DFT results

Ga₂P₄SiZn (I4̄2m, no. 121) by DFT-HSE06 → net magnetization 0.00 μ_B/atom
rhodium platinum silicide Rh₂Pt₈Si₅ (I4/mmm, no. 139) by DFT-r2SCAN → average volume per atom 15.1 Å³/atom
beryllium selenide Be₈Se₉ (Cm, no. 8) by DFT-HSE06 → calculated E_g 0.77 eV
BLaO₃ (R3̄c, no. 167) by DFT-HSE06 → calculated E_g 6.37 eV
C15 Co₂Sc(211) by DFT-r2SCAN → surface energy per unit area 2.15 J m-2
Ca₂CsO₁₀RbTa₂Ti (P2₁, no. 4) by DFT-r2SCAN → ΔH_f -3.09 eV per atom
beta-CuI (P3̄m1, no. 164) by r2SCAN+D4 → calculated E_g 2.14 eV [lab value: CuI (F-43m): band gap = 3.1 eV (approximate value)]
GeSi4H2Br (C2/m) by r2SCAN+rVV10 → ΔH_f -0.10 eV per atom
alpha-PdSn₂(110) by DFT-r2SCAN → surface energy per unit area 0.63 J m-2
Hf₂O₃S (P4/nmm, no. 129) by r2SCAN+rVV10 → bulk elastic modulus 225 GPa
AcAl₂₁Na₂NiO₃₅ (P1̄, no. 2) by DFT-r2SCAN → calculated E_g 3.55 eV
intermetallic Ta₂Re₄Fe₆Os (R3̄m, no. 166) by DFT-r2SCAN → net magnetization 0.00 μ_B/atom
lithium magnesium indium telluride LiMgInTe₃ (Cc, no. 9) by DFT-r2SCAN → average volume per atom 33.7 Å³/atom
potassium titanium molybdenum sulfide KTi₃Mo₁₀S₂₆ (Pm, no. 6) by DFT-r2SCAN (remark: the magnetic order is undecided) → max. atomic moment 0.33 μ_B, μ_0M 0.01 T, energy change from FM to the most stable non-FM ordering 0.0 meV per magnetic atom
potassium gadolinium scandium oxide K₃GdSc₂O₆ (C2/m, no. 12) by DFT-r2SCAN → crystal density 4.36 g/cm^3, decomposition energy ΔE_d (compound minus competing phases) 21 meV atom⁻¹, cohesive energy of the solid 5.61 eV per atom
GaCrSiO5 (Pnma) by DFT-r2SCAN → net magnetization 0.00 μ_B/atom